| crystal | symmetry | system | functional | result |
|---|---|---|---|---|
| MgIn₂As₂ | #194 | - | PBEsol | mean density of states in a window of roughly ±0.2 eV centred on EF 0.088 states/eV per atom; G_Hill 26.34 GPa; E_Hill 67.83 GPa; C11 92.12 GPa; C12 31.45 GPa; C13 31.66 GPa |
| CsTbS₂ (11-20) | #166 | film thickness 4.1 Å | HSE06 | calculated energy gap 3.8 eV |
| MgGa2Se2Te2 | C2 | - | MS2 | hole eff. mass (directional harmonic avg.) 0.350 m_e |
| KBiSeTe (11-20) | #160 | film thickness 4.4 Å | r2SCAN | calculated energy gap 2.1 eV |
| Si2GeSn | P-3m1 | P substituting for Ge, 1 in 8 | r2SCAN | a-axis length 4.087 Å; length of lattice vector c 13.32 Å; mean dopant–neighbour distance over the 4 closest atoms 2.409 Å; volume change per atom -0.492 % |
| CoPSe (100) | #14 | film thickness 5.5 Å | HSE06 | electron affinity χ 4.5 eV |
| Ti₂Rh₄Ni₂B (101) | #139 | film thickness 17.7 Å | r2SCAN | average nearest-neighbor distance 2.123 Å; z_max − z_min of the slab's atomic positions 15.55 Å; minimum distance between any two atoms 1.906 Å |
| Hf3Ta3NbC7 | I4mm | P substituting for C (site 1 of 7), 14.3% P | BEEF-vdW | mean density of states in a window of roughly ±0.4 eV centred on EF 0.299 states/eV per atom |